First-principles data

atomic O on clean non-crystalline Al2O3, coverage of 0.90 nm⁻²; r2SCAN+rVV10 (remark: one small patch, and a learned potential made the glass); shortest bond length between an O atom of the adsorbate and an Al atom of the surface: 1.74 angstrom; shortest bond from adsorbed O to substrate O: 1.55 angstrom
a-InGaZnO (In:Ga:Zn = 5:1:3), Zn atom (bonded to 4 O; 3.07 Å from the defect) at an O vacancy (charge 0; the missing O was bonded to 2 In and 2 Zn; nearest metals In at 1.4 Å, Zn at 1.8 Å, Zn at 2.6 Å, In at 2.6 Å and Zn at 3.1 Å); r²SCAN (remark: not checked against measurements; a learned potential made the glass; with the core hole its sign may differ); initial-state ΔBE(Zn 1s) vs. the Zn mean in the defect-free film: -0.11 eV; initial-state zinc 1s core-electron binding energy minus that of the same atom without the defect: 0.10 eV
elementary step cyclo[CH2CH2CH2CH2CH2CH2]* → cyclo[CH2CH2CH2CH2CH2CH]* + H* on the Ru(10-15) surface; r2SCAN+rVV10//rev-vdW-DF2 (remark: not checked against measurements); reaction energy with each species adsorbed separately: -0.45 eV
the gas-phase dissociative ionization e⁻ + InMe(OH)2 → InMe(OH)⁺ + OH + 2 e⁻; ωB97M-V//ωB97X-D3(BJ) (remark: not checked against measurements); thermochemical threshold at 0 K: 10.40 eV
the second intermediate in the aqueous cleavage of the In-O bond of In(OH)2(H2O)-OIn(OH)2(H2O) (a cluster model of In2O3) by HF2⁻, 3 further explicit waters, etchant at 1 mol/L, a path on which the metal first binds the new group; at this point: with the bond whole and a new group other than water on the metal; ωB97M-V/SMD//B3LYP-D4; Wiberg index of the scissile In–O bond to the leaving group: 0.35; IAO charge on the central In atom: 1.59 e; intrinsic atomic orbital (IAO) charge of the departing oxygen: -0.91 e
an isolated pair of neutral Ni and Ga atoms, lowest electronic state found, relative to the separate atoms; scalar-relativistic ωB97M-V (remark: not checked against measurements); interaction energy at a separation of 2 Å: -1.314 eV
surface reaction SiBr(ads) → Br(ads) + Si(ads) on Mo(321); harmonic transition-state theory on rev-vdW-DF2 (remark: this method missed its lab check on barriers; the saddle is mainly another motion than the bond's breaking); lg(k_fwd/s⁻¹) at 200 °C: 10.2; lg(k_fwd/s⁻¹) at 300 °C: 10.5; lg(k_fwd/s⁻¹) at 400 °C: 10.8; log10 kb (s⁻¹ per site, unit coverages) at 300 °C: -8.4
an extra Li atom in amorphous AlN, charge +1, mean over cells; r2SCAN+rVV10 on r2SCAN geometries (remark: not checked against measurements; a learned potential made the glass); migration energy barrier to a distance of 10 Å, referenced to the lowest site: 2.00 eV
epsilon1-copper germanide, orientation-averaged, single crystal, fully diffuse surfaces, a < b; RPBE + a Boltzmann size-effect model (remark: not checked against measurements; its bulk resistivity comes from a calculation that missed its lab check); square-wire resistivity at 295 K and 5 nm linewidth: 29.8 μΩ cm; square-wire resistivity at 295 K and 10 nm linewidth: 19.6 μΩ cm; square-wire resistivity at 295 K and 20 nm linewidth: 14.4 μΩ cm; square-wire resistivity at 295 K and 50 nm linewidth: 11.4 μΩ cm
bare tetragonal SrTiO3(001), SrO-ended, etch step HCl(g) → Cl (on 2 Sr) + H (on 1 O) (HCl splitting its H-Cl bond, starting over Sr and O), 1.21 nm² cell; r2SCAN+rVV10 (remark: not checked against measurements; no saddle was found); reaction barrier with respect to the path's starting point: 0.00 eV
antipolar orthorhombic (Pbca) Hf0.75Zr0.25O2 with uncompensated vacancies on 4.69% of the O sites, stress-free, one quasi-random Hf24Zr8O61 cell; DFT-LDA (remark: not checked against measurements); pseudocubic short-axis length: 4.958 angstrom; intermediate pseudocubic lattice parameter: 4.984 angstrom; largest pseudocubic lattice parameter: 5.182 angstrom
HfO2 (hafnium oxide) [Pca21, orthorhombic], vacancy–hydrogen defect pair (V_Hf–H_i), most stable geometry for each charge state; HSE (remark: not checked against measurements); formation enthalpy change ΔHf of the defect (q = -1, EF = E_VBM) at -1.5% hydrostatic volumetric strain: 94 meV; formation enthalpy change ΔHf of the defect (q = -1, EF = E_VBM) at +1.5% hydrostatic volumetric strain: -104 meV; change in defect formation energy at -2% biaxial strain in the (001) plane for charge state -1, with the Fermi level at the VBM: -104 meV; change in defect formation energy at +2% biaxial strain in the (001) plane for charge state -1, with the Fermi level at the VBM: -76 meV; strain-induced shift in formation energy for charge state q = -1 with EF at the valence band maximum, uniaxial stress along [100], ε = -1%: -70 meV; strain-induced shift in formation energy for charge state q = -1 with EF at the valence band maximum, uniaxial stress along [100], ε = +1%: 56 meV